According to rev-vdW-DF2//r2SCAN+rVV10, the reaction O-H* + Hf(NO3)4 → O-Hf(NO3)3* + HNO3 on amorphous SiO2 with 4.1 OH per nm² (1.45 nm² cell) (remark: not checked against measurements; one patch of a glass that a learned potential made; the slab has a lower form) has an adsorbed-product state energy with respect to the isolated reactants of -0.74 eV, a reaction energy including product desorption, relative to the separated reactants of -0.19 eV, an overall reaction energy, separated reactants to separated products (annealed surface) of -0.39 eV and a ΔE_des (gaseous product) of 0.54 eV.

At the r2SCAN+rVV10 level, the reaction O-H* + Ru(EtCp)2 → O-Ru(EtCp)* + EtCpH (Ru(EtCp)2 = bis(ethylcyclopentadienyl)ruthenium) at a full inhibitor layer of trimethoxy(propyl)silane (bound by Si(nPr)(OMe)3 + H* → SiC5H13O2* + CH4O; 2.0 per nm²), less one molecule per cell, on amorphous WO3 with 4.1 OH per nm² (a model of tungsten's native oxide) (1.46 nm² cell) (remark: not checked against measurements; from a constrained structure, not a true saddle; one patch of a glass that a learned potential made) shows an apparent activation energy relative to the separated reactants of 0.00 eV, an activation energy Ea referenced to the adsorbed state of 1.04 eV and a change in transition-state energy on inhibition, inhibited minus uninhibited, most favourable site on each surface of 0.12 eV.

At the r2SCAN + spin-orbit coupling level, Heusler LuNi2Sn in Fm-3m (r2SCAN structure) shows a ρ₀λ product (constant mean free path approximation) of 13.1 ×10⁻¹⁶ Ω m².

According to ωB97M-V//ωB97X-D3(BJ), the pre-reactive complex in the gas-phase reaction of MoOF4 with SiH3OSiOSiH3 to give MoO(SiF(OSiH3)2)F3 (singlet; second reactant: a molecular model of a twofold Si, which is a silylene; surface modeled: silica) (remark: not checked against measurements) has a ΔH(298 K) relative to separated reactants of -52.9 kJ/mol.

According to PBEsol, S on Fe's site in bcc Fe in Im-3m (remark: the same calculation in RPBE missed its lab check) has a triply degenerate eigenvalue of the elastic dipole tensor (> 0 for dilatation of the crystal) of -0.2 eV.

At the r2SCAN+rVV10 level, an orthorhombic (Pca2_1) Hf0.5Zr0.5O2(111) ferroelectric capacitor with Ru(0001) electrodes at zero bias (6 cation planes thick, ordered alloy, hcp Ru strained to fit the film, abrupt single-domain model, polarization counted from cubic fluorite, at the interface that the polarization points away from) (remark: not checked against measurements) shows an areal density of O(film)–Ru(electrode) contacts of 11.0 per nm², a smallest interatomic separation between film-side O and electrode-side Ru of 1.98 Å, an average O–Ru contact length (O in the film, Ru in the electrode) of 2.18 Å, an areal density of Zr(film)–Ru(electrode) contacts of 17.7 per nm², a smallest interatomic separation between film-side Zr and electrode-side Ru of 2.96 Å and an average Zr–Ru contact length (Zr in the film, Ru in the electrode) of 3.44 Å.

According to r2SCAN+rVV10, one Cu atom on defect-free freestanding single-layer GaS (remark: not checked against measurements; may not be converged) has an energy barrier for passing through the monolayer from the landing site of 0.32 eV and an out-of-plane migration barrier through the layer, starting at the deepest site of 0.86 eV.

At the LAK on r2SCAN geometries level, an O atom (bonded to 2 In and 1 Ga at 1.87 to 2.17 Å) in amorphous mixed oxide of indium, gallium and zinc in the atomic proportions 2:2:1 (defect-free, quenched sample 7) (remark: such values missed their lab check; a learned potential made the glass) shows a C_Q(¹⁷O) of 5.09 MHz.

At the transition-state theory on r2SCAN+rVV10 level, HfCl4 adsorbed on a full inhibitor layer of bis(dimethylamino)dimethylsilane (bound by SiMe2(NMe2)2 → SiC4H12N* + C2H6N*; 1.3 per nm²), less one molecule per cell, on clean (110) surface of tungsten (1.48 nm² cell, gas at 10 Pa) (remark: not checked against measurements; with estimated vibrations) shows a lg θeq for molecular adsorption at 250 °C, with no reactions considered of 0.0.

At the rev-vdW-DF2 level, an ordered monolayer of the carboxylic acid C5H10O2 (R-COOH → RCOO* + H*, R = butyl, H* on a surface anion) on clean (-111) surface of monoclinic ZrO2 (4.51 molecules per nm², 2 per cell) (remark: not checked against measurements) shows a monolayer formation energy per molecule from the uncoated substrate and the vapor (negative values favorable) of -2.08 eV and a reaction energy per unit area relative to the uncoated surface and gas-phase molecules (negative = favorable) of -9.4 eV/nm².

According to transition-state theory on r2SCAN+rVV10, the reaction [C2H5O]* + Hf(NMe2)4 → NMe2* + [C2H5O]Hf(NMe2)3 (Hf(NMe2)4 = tetrakis(dimethylamido)hafnium) at a full inhibitor layer of ethanol (bound by EtOH → C2H5O* + ½ H2; 6.7 per nm²) on bare TiN(100) (1.78 nm² cell, gas at 10 Pa) (remark: not checked against measurements; from a constrained structure, not a true saddle; with estimated vibrations) has an Arrhenius activation energy for reaction from the adsorbed state (250 °C) of 3.73 eV, a log10(ν / s⁻¹) of the reaction out of the adsorbed state at 250 °C of 7.8, a log10 of the surface reaction rate constant relative to the adsorbed state, k in s⁻¹, T = 250 °C of -28.1 and a log10 of the probability of reaction per gas-surface collision at 250 °C of -42.9.

At the r²SCAN level, an In atom (with a share of the trapped electrons; neighbours O at 2.11, 2.15 and 2.18 Å; nearest metal In at 2.84 Å; 1.31 Å from the defect) at an O vacancy (charge 0; the missing O was bonded to 3 In and 1 Zn; nearest metals In at 1.3 Å, In at 2.1 Å, Zn at 2.2 Å, In at 2.9 Å and Ga at 3.0 Å) in amorphous InGaZnO4 (remark: not checked against measurements; a learned potential made the glass; with the core hole its sign may differ) shows an initial-state ΔBE(In 1s) vs. the In mean in the defect-free film of 0.70 eV and a defect-induced initial-state shift in the In 1s binding energy of the same atom of 0.70 eV.

According to ωB97M-V//ωB97X-D3(BJ), gaseous CH2ClI (name: chloroiodomethane) has an I 5p character of the orbital vacated on vertical ionization of 96 % and a r.m.s. radius of the orbital that loses an electron on vertical ionisation of 1.5 Å.

At the PBE0-D3(BJ)//ωB97X-D3(BJ) level, the protolytic elimination of CH4 from Ga(CH3)3 + N2H4 to form Ga(NH2NH)(CH3)2 in the gas phase shows a ΔHr(T = 298 K) of -63.6 kJ/mol.

According to transition-state theory on rev-vdW-DF2//r2SCAN+rVV10, the reaction MoCl5 → MoCl4* + Cl* at a full inhibitor layer of aniline (bound by aniline → C6H6N* + H*; 2.7 per nm²), less one molecule per cell, on bare Pnma-NiSi(010) (b < a, c) (1.13 nm² cell, gas at 10 Pa) (remark: not checked against measurements; an upper limit; the slab has a lower form; with estimated vibrations) has a log10 of the probability of reaction per gas-surface collision at 400 °C of 0.0.

At the r2SCAN+rVV10//rev-vdW-DF2 level, the surface reaction AlCl3(ads) + ScI3(ads) → AlCl3I(ads) + ScI2(ads) on Al/Sc-terminated Al3Sc(111) (remark: this method puts whole depositions too far uphill) shows a ΔE of reaction with adsorbates at infinite separation of 1.34 eV.

According to r2SCAN+rVV10, wurtzite ZnO with Sr on 8.33% of the cation sites (stress-free, one quasi-random Zn44Sr4O48 cell, single domain) has a clamped-ion contribution to the piezoelectric constant e33 of -0.64 C/m², an e33, ionic part of 2.01 C/m² and a C33 at fixed internal atomic coordinates of 286 GPa.

At the HISS level, substitutional N on the O site in amorphous In-Zn-O (In:Zn = 5:1) (at an O site originally bonded to In at 2.06 Å, In at 2.13 Å, In at 2.24 Å, Fermi level at the conduction band minimum, against ½N2 and ½O2) (remark: a learned potential made the glass; not checked against measurements, and a related check on crystals missed; one site in one model) shows an E_f (q = -1) of 4.41 eV.

At the RPBE//rev-vdW-DF2 level, MoI2 on N-precovered Mo(110) (10.7 N/nm²) (1.12 nm² cell) (remark: the same calculation in rev-vdW-DF2 missed its lab check on clean surfaces; the surface itself rearranges; the layer has a lower arrangement that the search missed) shows a reaction energy of formation from solid molybdenum, gaseous HI and gaseous H2 of -2.52 eV.

At the r²SCAN level, interstitial O in amorphous Ga-Zn oxide (Ga:Zn = 1:2) (charge 0, as a peroxide ion, with O bonded to Zn at 1.92 Å, Zn at 2.08 Å, and O bonded to Ga at 1.88 Å, Zn at 2.03 Å) (remark: a learned potential made the glass) shows a r(O–O) of 1.491 Å, a maximum harmonic wavenumber ν̃_max of the defect atoms, host held fixed of 868 cm⁻¹ and a mean q_Bader of that O of -0.70 e.

According to harmonic transition-state theory on rev-vdW-DF2, the reaction SiH4* → SiH3* + H* on Rh(111) precovered with 4.0 Cl per nm² (1.01 nm² cell) (remark: this method missed its lab check on clean surfaces' barriers; any barrier to entering the layer is left out; no saddle was found on the path; further bonds break past the saddle) has a log10 of the reactive sticking coefficient at 300 °C, neglecting site blocking by the layer of 0.0.

At the r2SCAN+rVV10 level, single Re adatom on a free-standing pristine 1T-PtS2 monolayer (where it lands) shows a Re Bader charge of 1.32 e, a Hirshfeld spin population of Re, N↑ − N↓ of 1.57 Bohr magnetons, a net spin magnetization of 3 Bohr magnetons, a nearest-neighbor Re–S distance of 2.25 Å and a nearest-neighbor Re–Pt distance of 2.46 Å.

At the PBE0-D3(BJ) level, the gas-phase reaction HfCp(OiPr)3 → HfCpH(OiPr)2 + Me2CO (remark: not checked against measurements; the saddle lies below the separated products) shows a single-step barrier height in enthalpy at 298 K of 199.3 kJ/mol and an entropy of activation at 298 K and 1 bar (one step) of 2 J/(mol K).

At the r2SCAN with HSE06 band edges level, Cd_C in cubic diamond (C) shows a lowest stable net charge of -2 e.